Simulation summary

compound  symmetry  method  result
monoclinic SnGe5Se3Te2S  Cm, no. 8  GGA-PBEsol  avg. distance from Te to its 6 NNs 2.957 Å; avg. distance from S to its 6 NNs 2.810 Å
monoclinic Pb2HgSnTe2Se2  P2/m, no. 10  r²SCAN  avg. distance from Te to its 6 NNs 3.117 Å; avg. distance from Se to its 6 NNs 3.117 Å
CaPb2SnTe2S2  P2/m  r²SCAN  avg. distance from Te to its 6 NNs 3.105 Å; avg. distance from S to its 6 NNs 3.106 Å
SnPb5S3Te2Se  Cm  r²SCAN  avg. distance from Te to its 6 NNs 3.214 Å; avg. distance from Se to its 6 NNs 3.048 Å